orthorhombic V₂TiMoO₈ (space group No. 71), (001)-oriented surface, film thickness 9.8 Å | DFT-r2SCAN | density of states within about 0.2 eV of the Fermi level: 0.259 states/eV per atom | largest spin moment on one atom: 1.409 μB
tetragonal Y₅Au₄Al (space group No. 123), (110)-oriented surface, film thickness 7.5 Å | DFT-PBEsol (remark: doubtful) | density of states within about 0.2 eV of the Fermi level: 0.787 states/eV per atom